First-principles data

crystal & system & theory & remark & result \\
\hline
O vacancy with added N near the amorphous HfO$_2$/amorphous SiO$_2$ interface & 0.3 Å into the amorphous HfO2 from interface 1 & r2SCAN & one site in one model; a metastable level in HSE06; the glass itself may hold the carrier; the same calculation in HSE06 missed its lab check & +1/0 CTL referenced to the VBM of amorphous HfO$_2$ 0.70 eV; 0/-1 CTL referenced to the VBM of amorphous HfO$_2$ 0.83 eV \\
O vacancy with added H near the amorphous HfO$_2$/amorphous Al$_2$O$_3$ interface & 0.1 Å into the amorphous Al2O3 from interface 1 & HSE06 & one site in one model; a metastable level; the passivant doesn't stay bonded at the defect; this method missed its lab check & +2/+1 CTL referenced to the VBM of amorphous HfO$_2$ 2.09 eV \\